Computed values

P63mc 4H-SiC with 1.56% substitution of Si by In (7.6×10²⁰ cm⁻³), ordered neutral h-site dopants, 4 C neighbors, undoped-host lattice (r2SCAN), site sym. 3m, w/o SOC | LAK on r²SCAN geometries (remark: not checked against measurements; another form is close in energy, and other methods may prefer it; its carriers are neither clearly free nor bound) | doping-induced conduction band edge shift (aligned at the host cores): 0.047 eV | Bloch spectral weight of the CB edge: 98 % | In-projected weight of the conduction-band edge: 0.9 % | conduction band edge spin splitting (minority minus majority): 0.002 eV
BP (F-43m) with a substitutional cadmium concentration of 2.7×10²¹ cm⁻³ (6.25% of the boron sublattice), periodic dopants in the neutral charge state, lattice vectors of the r2SCAN-relaxed undoped host, spin-orbit effects omitted | TASK on r²SCAN geometries (remark: not checked against measurements; its carriers are neither clearly free nor bound) | doping-induced conduction band edge shift (aligned at the host cores): 0.213 eV | Bloch spectral weight of the CB edge: 89 % | Cd-projected weight of the conduction-band edge: 5.7 %